Computed values

MoN (Pnma), molybdenum diffusion via vacancies, self-diffusion, axis setting a > c > b / r2SCAN / ΔV_rel (ground state): -5.4 Å³ / relaxation volume ΔV_rel at the transition state: -1.7 Å³
4H-SiC (P63mc), Cl on C's site next to interstitial O, in its lowest form at each charge / DD-r²SCAN (remark: not checked against measurements) / defect relaxation volume for q = 0: 18.8 Å³ / slope of the defect formation energy versus biaxial strain in the (001) plane (tensile positive) for charge state 0: -501 meV/% / strain sensitivity of the defect formation energy under [100] uniaxial tensile stress, signed minimum over orientations (q = 0): -231 meV/% / strain derivative of the defect formation energy for uniaxial stress along [100] (tensile strain positive), charge state 0, maximum over defect orientations: -137 meV/%
beta-Ga2O3 (C2/m), C on O's site next to interstitial H, in its lowest form at each charge / r2SCAN (remark: not checked against measurements) / relaxation volume in charge state -1 with the Fermi level at the valence band maximum: 8.6 Å³ / relaxation volume in charge state -1 with the Fermi level at the conduction band minimum: 1.4 Å³ / dΔE_f/dε for (001) in-plane biaxial strain (positive in tension), q = -1, ε_F = 0 at the VBM: -122 meV/% / dE^f/dε under [100] uniaxial tension, charge state -1, E_F = E_V: -43 meV/%
HfO2 (Pca21), vacancy of O, in its lowest form at each charge / HSE06 (remark: not checked against measurements) / relaxation volume in charge state +1 with the Fermi level at the valence band maximum: -0.9 Å³ / relaxation volume in charge state +1 with the Fermi level at the conduction band minimum: 0.5 Å³
GaAs (F-43m), N_As at the (111) CTB, rotation-type twin, total supercell charge 0 / r²SCAN (VASP) / relaxation volume far from the fault: -29.0 Å³
cuprite Cu2O, magnesium atom occupying a copper lattice site (Mg_{Cu}), ground-state configuration in each charge state / r2SCAN (remark: not checked against measurements) / relaxation volume in charge state +1 with the Fermi level at the valence band maximum: -12.8 Å³ / relaxation volume in charge state +1 with the Fermi level at the conduction band minimum: -9.8 Å³ / minimum dE_f/dε over defect orientations for biaxial tensile strain in the (001) plane, q = +1, E_F at the VBM: 12 meV/% / (dE_f/dε_∥)_max over orientations, (001) biaxial strain, tension positive, q = +1, E_F = E_VBM: 53 meV/% / strain sensitivity of the defect formation energy under [110] uniaxial tensile stress, signed minimum over orientations (q = +1, Fermi level at VBM): -2 meV/% / max. dE_f/dε over orientations (uniaxial stress ∥ [110], tensile ε > 0, q = +1, E_F = E_VBM): 18 meV/%
wurtzite AlN (P63mc), Re on Al's site, in its lowest form at each charge / DD-r²SCAN (remark: not checked against measurements) / relaxation volume in charge state +1 with the Fermi level at the valence band maximum: 4.2 Å³ / relaxation volume in charge state +1 with the Fermi level at the conduction band minimum: 11.2 Å³ / dΔE_f/dε for (001) in-plane biaxial strain (positive in tension), q = +1, ε_F = 0 at the VBM: -76 meV/% / strain sensitivity of the defect formation energy under [100] uniaxial tensile stress, signed minimum over orientations (q = +1, Fermi level at VBM): -37 meV/% / max. dE_f/dε over orientations (uniaxial stress ∥ [100], tensile ε > 0, q = +1, E_F = E_VBM): -16 meV/%
TiAlN2 (I41/amd), O at a vacancy trap on the Al sublattice, O surrounded by 2 Al, 3 Ti and 1 N, lattice N moved out of its regular sites / r2SCAN (remark: rough, from a coarse k-mesh) / defect relaxation volume: 6.4 Å³
FeSi-type CoSi, rhodium atom occupying a cobalt lattice site (Rh_{Co}) / r2SCAN (remark: not checked against measurements) / defect relaxation volume: 5.3 Å³ / slope of the defect formation energy versus biaxial strain in the (001) plane (tensile positive): -102 meV/% / slope of defect formation energy vs. axial tensile strain, uniaxial stress in the [100] direction: -37 meV/%
α-Al2O3, gold atom occupying an aluminum lattice site (Au_{Al}), ground-state configuration in each charge state / DD-r²SCAN (remark: not checked against measurements) / relaxation volume in charge state -2 with the Fermi level at the valence band maximum: 16.4 Å³ / relaxation volume in charge state -2 with the Fermi level at the conduction band minimum: 0.3 Å³ / dΔE_f/dε for (001) in-plane biaxial strain (positive in tension), q = -2, ε_F = 0 at the VBM: -692 meV/% / dE^f/dε under [100] uniaxial tension, charge state -2, E_F = E_V: -244 meV/%
diamond cubic Si, yttrium in an interstitial position (Y_{i}), ground-state configuration in each charge state / HSE06 / relaxation volume in charge state +3 with the Fermi level at the valence band maximum: 27.8 Å³ / relaxation volume in charge state +3 with the Fermi level at the conduction band minimum: 19.2 Å³ / dΔE_f/dε for (001) in-plane biaxial strain (positive in tension), q = +3, ε_F = 0 at the VBM: -214 meV/% / dE^f/dε under [110] uniaxial tension, charge state +3, E_F = E_V: -100 meV/%
ordered Hf0.5Zr0.5O2 (Pc), defect pair of a nitrogen atom occupying an oxygen lattice site and an aluminum atom occupying a zirconium lattice site (N_{O}–Al_{Zr}), chemically ordered alloy, most stable configuration at every charge state / DD-r²SCAN (remark: not checked against measurements) / relaxation volume in charge state +3 with the Fermi level at the valence band maximum: 1.2 Å³ / relaxation volume in charge state +3 with the Fermi level at the conduction band minimum: 7.7 Å³